## monoclinic Ge5Si11 (Pm), -0.5% biaxial strain in the (001) plane
MACE-MPA-0 (machine-learned potential) results
volume per atom: 21.1 Å³ per atom

## monoclinic HfMo2N3 (C2/m), C2/m order with 50% unlike pairs
DFT-PBE results
volume per atom: 10.7 Å³ per atom